Compound, Space group, Case, Theory, Remark, Result
InCrO2, R-3m, -, N12-SX, -, calculated gap between filled and empty levels 0.016 eV; largest spin moment on one atom 2.780 μB
In5Ga2AlN8, P3m1, "Hg substituting for In (site 1 of 5), 1 in 20", DFT (PBEsol), -, calculated gap between filled and empty levels 0.000 eV
Ba2Sr7, P-31m, "neutral Sr-on-Ba antisite, 27-atom cell", HSE06 hybrid DFT, doubtful, calculated gap between filled and empty levels 0.059 eV
Hg8SeTe7, P-42m, -, HSE06 hybrid DFT, -, calculated gap between filled and empty levels 0.047 eV
pseudolyonsite (Cu3V2O8), -, "substitutional W impurity at the vanadium site (W_V), 1 in 4", HISS, not the ground state, calculated gap between filled and empty levels 0.985 eV; net spin moment of the cell 5 μB; largest spin moment on one atom 0.799 μB
Cd2SSe, P-1, "Cl substituting for Se (site 2 of 2), 1 in 9", WC, -, calculated gap between filled and empty levels 0.000 eV
ilmenite-type ZnSnO3, -, "substitutional Co impurity at the Sn site (CoSn), 1 in 8", HSE06 hybrid DFT, -, calculated gap between filled and empty levels 2.129 eV; net spin moment of the cell 5 μB; largest spin moment on one atom 3.301 μB
alpha-PbO2, Pbcn, "substitutional P impurity at the O site (PO), 1 in 16", r2SCAN meta-GGA, -, calculated gap between filled and empty levels 0.000 eV